Simulation summary

single Pt adatom at a square-microfacet (A-type) step on the Pd(111) surface; transition-state theory on PBEsol (remark: the same calculation in r2SCAN+rVV10 missed its lab check on barriers; the adatom is metastable, as it's lower once it enters or rearranges the surface; only a scale, as the barrier is under 3 kT); k_terrace per path for hopping (T = 400 °C) 1.2e+11 s⁻¹
isolated Mn adatom at the B-type step (triangular microfacet) on Rh(111); transition-state theory on r2SCAN+rVV10 with PBEsol's prefactor (remark: this method missed its lab check on barriers; the slab's magnetism may be an artefact; only a scale, as the barrier is under 3 kT); k_terrace per path for hopping (T = 250 °C) 1.5e+11 s⁻¹; k_terrace per path for hopping (T = 400 °C) 2.8e+11 s⁻¹
isolated Ag adatom at the B-type step (triangular microfacet) on Os(0001); transition-state theory on RPBE with r2SCAN+rVV10's prefactor (remark: the same calculation in r2SCAN+rVV10 missed its lab check on barriers; only a scale, as the barrier is under 3 kT); k_terrace per path for hopping (T = 25 °C) 7.7e+10 s⁻¹; k_terrace per path for hopping (T = 100 °C) 1.3e+11 s⁻¹; k_terrace per path for hopping (T = 250 °C) 2.5e+11 s⁻¹; k_terrace per path for hopping (T = 400 °C) 3.6e+11 s⁻¹